Task: estimate the DFT (PBEsol) result for v_{C}× (next to 1 Cr and 5 Nb) in Nb₂WCrC₂ [P4mm] (24-atom cell).
Answer: density of states within about 0.4 eV of the Fermi level 0.514 states/eV per atom

Q: What does BEEF-vdW give for BaIrNiZn [R3m] (remark: doubtful: it includes the strain energy of another functional's geometry)?
A: The energy of formation is -0.21 eV/atom.

Q: What does DFT (PBEsol) give for Sr_{Ba} in BaNi₃Ga₂ [P-1] (1 in 4)?
A: The substitution energy is -0.03 eV.

Q: What does DFT (PBEsol) give for Ag_{Cu} (site 1 of 2) in Hf₂Cu₃Ga [Fmmm] (5.56% Ag) (remark: doubtful: the cells may differ in a second way, such as a distortion that only some of them made, so their differences needn't come from the stated change)?
A: The density of states within about 0.4 eV of the Fermi level is 0.654 states/eV per atom.

Q: What does r2SCAN+rVV10+SOC give for an atomically thin sheet of Ga₆Te₃SeS₂ [Cm] (1 layer) (remark: doubtful)?
A: The ionization energy is 5.33 eV.

Task: estimate the rev-vdW-DF2 result for a neutral Ti interstitial in Ti6PtSn2 [P-62m] (27-atom cell).
Answer: density of states within about 0.4 eV of the Fermi level 1.088 states/eV per atom

Q: What does r2SCAN meta-GGA give for the (100) surface of Cs2AgCuBr6 [I4/mmm] (14.8 Å film)?
A: The electron affinity is 5.89 eV.

Task: estimate the r2SCAN+SOC result for Zr substituting for Ta in TaW3 [P4/mmm] (1 in 8).
Answer: density of states within about 0.4 eV of the Fermi level 0.393 states/eV per atom